First-principles data

Within PBE0-D3(BJ) on r2SCAN+rVV10 geometries, one Xe atom in densified amorphous SiO2 (remark: not checked against measurements; the glass is a bond-switching model) is found to have a median lowest-site insertion energy E_ins (5 cells, free-gas reference, negative = bound) of 0.67 eV.
One H2 molecule in amorphous Si₂₈B₂₄N₅₄C₈H₁₀ cell representing SiBCN with 8 at.% H was studied in PBE0-D3(BJ) on r2SCAN+rVV10 geometries (remark: not checked against measurements; the glass is a bond-switching model; for the intact gas, which may also react with the glass), where its median lowest-site insertion energy E_ins (5 cells, free-gas reference, negative = bound) equals -0.20 eV.
One Ar atom in fluorosilicate glass (SiOF) with 7% F (modelled as Si36F8O68) was studied in PBE0-D3(BJ) on r2SCAN+rVV10 geometries (remark: not checked against measurements; the glass is a bond-switching model), where its median lowest-site insertion energy E_ins (5 cells, free-gas reference, negative = bound) equals -0.23 eV.
Within rev-vdW-DF2 on r2SCAN+rVV10 geometries, one HF molecule in amorphous porous organosilicate (SiCOH) with a 2:3 molar ratio of methyl groups to silicon (Si₂₇C₁₈O₄₅H₅₄ structural model) (remark: not checked against measurements; the glass is a bond-switching model) is found to have a median lowest-site insertion energy E_ins (5 cells, free-gas reference, negative = bound) of -0.48 eV.
One N2 molecule in a-C:H with 36 at.% H (modeled as C₉₆H₅₄) was studied in rev-vdW-DF2 on r2SCAN+rVV10 geometries (remark: not checked against measurements; the glass is a bond-switching model; for the intact gas, which may also react with the glass), where its median lowest-site insertion energy E_ins (5 cells, free-gas reference, negative = bound) equals -0.29 eV.
Within r2SCAN on r2SCAN+rVV10 geometries, one Kr atom in amorphous HfSiO4 (remark: not checked against measurements; a learned potential made the glass) is found to have a median lowest-site insertion energy E_ins (5 cells, free-gas reference, negative = bound) of 0.11 eV.
Within rev-vdW-DF2 on r2SCAN+rVV10 geometries, one HF molecule in BPSG dielectric containing three boron and two phosphorus atoms per 14 silicon atoms (represented by Si₂₈B₆P₄O₇₅) (remark: not checked against measurements; the glass is a bond-switching model; for the intact gas, which may also react with the glass) is found to have a median lowest-site insertion energy E_ins (5 cells, free-gas reference, negative = bound) of -0.58 eV.
Within r2SCAN on r2SCAN+rVV10 geometries, one triplet O2 molecule in a-Al₂SiO₅ (remark: not checked against measurements; a learned potential made the glass; the search can miss sites where the gas takes an electron or reacts; in some cells counted from a lower form of the glass) is found to have a median lowest-site insertion energy E_ins (5 cells, free-gas reference, negative = bound) of 0.28 eV.
Within r2SCAN+rVV10, one He atom in a-HfO₂ (remark: not checked against measurements; a learned potential made the glass) is found to have a median lowest-site insertion energy E_ins (5 cells, free-gas reference, negative = bound) of 0.21 eV and a ZPE-corrected solution energy at the most stable site (relative to the free gas, negative if bound, median of 5 cells) of 0.26 eV.
Within r2SCAN on r2SCAN+rVV10 geometries, one Ar atom in amorphous Si4O5N2 (remark: not checked against measurements; a learned potential made the glass) is found to have a median lowest-site insertion energy E_ins (5 cells, free-gas reference, negative = bound) of 0.15 eV.
Within rev-vdW-DF2 on r2SCAN+rVV10 geometries, one N2 molecule in amorphous SiO2 with one OH group to six Si (modelled as Si36O75H6) (remark: not checked against measurements; the glass is a bond-switching model) is found to have a median lowest-site insertion energy E_ins (5 cells, free-gas reference, negative = bound) of -0.27 eV.
Within r2SCAN+rVV10, one He atom in a-Al₃O₃N (remark: not checked against measurements; a learned potential made the glass) is found to have a median lowest-site insertion energy E_ins (5 cells, free-gas reference, negative = bound) of 0.34 eV and a ZPE-corrected solution energy at the most stable site (relative to the free gas, negative if bound, median of 5 cells) of 0.39 eV.
One Ar atom in hydrogenated amorphous silicon carbonitride (SiCN:H) with 21% H (modelled as Si46N32C26H28) was studied in PBE0-D3(BJ) on r2SCAN+rVV10 geometries (remark: not checked against measurements; the glass is a bond-switching model), where its median lowest-site insertion energy E_ins (5 cells, free-gas reference, negative = bound) equals -0.16 eV.
Within PBE0-D3(BJ) on r2SCAN+rVV10 geometries, one Kr atom in organosilicate glass (SiCOH) with CH2 as a quarter of its bridges (modelled as Si32C16O48H32) (remark: not checked against measurements; the glass is a bond-switching model) is found to have a median lowest-site insertion energy E_ins (5 cells, free-gas reference, negative = bound) of -0.31 eV.
One He atom in a-AlN was studied in PBE0-D3(BJ) on r2SCAN+rVV10 geometries (remark: not checked against measurements; a learned potential made the glass), where its median lowest-site insertion energy E_ins (5 cells, free-gas reference, negative = bound) equals 0.50 eV.
Within r2SCAN on r2SCAN+rVV10 geometries, one CO2 molecule in PSG with a 1:8 P:Si atomic ratio (modeled as Si₃₂P₄O₇₄) (remark: not checked against measurements; the glass is a bond-switching model) is found to have a median lowest-site insertion energy E_ins (5 cells, free-gas reference, negative = bound) of -0.18 eV.
Within r2SCAN+rVV10, one Kr atom in amorphous Si₄₀O₄₀N₁₈C₁₀H₁₄ cell representing SiOCN with 11 at.% H (remark: not checked against measurements; the glass is a bond-switching model) is found to have a median lowest-site insertion energy E_ins (5 cells, free-gas reference, negative = bound) of -0.33 eV and a ZPE-corrected solution energy at the most stable site (relative to the free gas, negative if bound, median of 5 cells) of -0.32 eV.
Within r2SCAN+rVV10, one H2 molecule in a-MgSiO₃ (remark: not checked against measurements; a learned potential made the glass) is found to have a median lowest-site insertion energy E_ins (5 cells, free-gas reference, negative = bound) of -0.14 eV and a ZPE-corrected solution energy at the most stable site (relative to the free gas, negative if bound, median of 5 cells) of 0.00 eV.
One CO2 molecule in amorphous silicon oxycarbide with 9% C and no H (modelled as Si42C10O64) was studied in rev-vdW-DF2 on r2SCAN+rVV10 geometries (remark: not checked against measurements; the glass is a bond-switching model; for the intact gas, which may also react with the glass), where its median lowest-site insertion energy E_ins (5 cells, free-gas reference, negative = bound) equals -0.46 eV.
Within r2SCAN+rVV10, one Ar atom in a-Si₂N₂O (remark: not checked against measurements; a learned potential made the glass; in some cells counted from a lower form of the glass) is found to have a median lowest-site insertion energy E_ins (5 cells, free-gas reference, negative = bound) of 0.27 eV and a ZPE-corrected solution energy at the most stable site (relative to the free gas, negative if bound, median of 5 cells) of 0.29 eV.
One NH3 molecule in sp²-bonded amorphous BN was studied in PBE0-D3(BJ) on r2SCAN+rVV10 geometries (remark: not checked against measurements; the glass is a bond-switching model; for the intact gas, which may also react with the glass; in some cells counted from a lower form of the glass), where its median lowest-site insertion energy E_ins (5 cells, free-gas reference, negative = bound) equals -1.57 eV.
Within PBE0-D3(BJ) on r2SCAN+rVV10 geometries, one N2 molecule in organosilicate glass (SiCOH) with one methyl group to each Si (modelled as Si22C22O33H66) (remark: not checked against measurements; the glass is a bond-switching model) is found to have a median lowest-site insertion energy E_ins (5 cells, free-gas reference, negative = bound) of -0.19 eV.
Within r2SCAN+rVV10, one Ar atom in amorphous Nb2O5 (remark: not checked against measurements; a learned potential made the glass) is found to have a median lowest-site insertion energy E_ins (5 cells, free-gas reference, negative = bound) of 0.05 eV and a ZPE-corrected solution energy at the most stable site (relative to the free gas, negative if bound, median of 5 cells) of 0.07 eV.
Within r2SCAN+rVV10, one NH3 molecule in hydrogenated amorphous silicon nitride (SiN:H) with 20% H (modelled as Si44N62H26) (remark: not checked against measurements; the glass is a bond-switching model; for the intact gas, which may also react with the glass; in some cells counted from a lower form of the glass) is found to have a median lowest-site insertion energy E_ins (5 cells, free-gas reference, negative = bound) of -0.82 eV and a ZPE-corrected solution energy at the most stable site (relative to the free gas, negative if bound, median of 5 cells) of -0.69 eV.
Within rev-vdW-DF2 on r2SCAN+rVV10 geometries, one H2 molecule in BSG dielectric containing four boron atoms per 15 silicon atoms (represented by Si₃₀B₈O₇₂) (remark: not checked against measurements; the glass is a bond-switching model) is found to have a median lowest-site insertion energy E_ins (5 cells, free-gas reference, negative = bound) of -0.14 eV.
One He atom in a-ZrSiO₄ was studied in r2SCAN+rVV10 (remark: not checked against measurements; a learned potential made the glass), where its median lowest-site insertion energy E_ins (5 cells, free-gas reference, negative = bound) equals 0.00 eV and its ZPE-corrected solution energy at the most stable site (relative to the free gas, negative if bound, median of 5 cells) equals 0.03 eV.
One H2O molecule in hydrogenated a-SiC containing 42 atom % H (Si₄₀C₄₄H₆₀ supercell) was studied in r2SCAN on r2SCAN+rVV10 geometries (remark: not checked against measurements; the glass is a bond-switching model), where its median lowest-site insertion energy E_ins (5 cells, free-gas reference, negative = bound) equals -0.25 eV.
One CH4 molecule in hydrogenated amorphous silicon carbonitride (a-SiCN:H, 39 at.% H, Si₃₆N₂₂C₂₈H₅₄ cell) was studied in r2SCAN on r2SCAN+rVV10 geometries (remark: not checked against measurements; the glass is a bond-switching model), where its median lowest-site insertion energy E_ins (5 cells, free-gas reference, negative = bound) equals -0.05 eV.
Within rev-vdW-DF2 on r2SCAN+rVV10 geometries, one triplet O2 molecule in Si₃₀C₁₀O₅₅H₃₀ supercell representing OSG (SiCOH) with 1 terminal methyl per 3 Si (remark: not checked against measurements; the glass is a bond-switching model; the search can miss sites where the gas takes an electron or reacts) is found to have a median lowest-site insertion energy E_ins (5 cells, free-gas reference, negative = bound) of -0.21 eV.
One N2 molecule in amorphous Al2O3 was studied in r2SCAN on r2SCAN+rVV10 geometries (remark: not checked against measurements; a learned potential made the glass; for the intact gas, which may also react with the glass), where its median lowest-site insertion energy E_ins (5 cells, free-gas reference, negative = bound) equals 1.06 eV.
One H2O molecule in non-crystalline SiOₓ of composition x = 1.75 (Si₄₀O₇₀ cell) was studied in r2SCAN+rVV10 (remark: not checked against measurements; the glass is a bond-switching model), where its median lowest-site insertion energy E_ins (5 cells, free-gas reference, negative = bound) equals -0.63 eV and its ZPE-corrected solution energy at the most stable site (relative to the free gas, negative if bound, median of 5 cells) equals -0.54 eV.
One H2 molecule in a-Ga₂O₃ was studied in PBE0-D3(BJ) on r2SCAN+rVV10 geometries (remark: not checked against measurements; a learned potential made the glass; for the intact gas, which may also react with the glass; in some cells a lower site may be missing), where its median lowest-site insertion energy E_ins (5 cells, free-gas reference, negative = bound) equals 0.04 eV.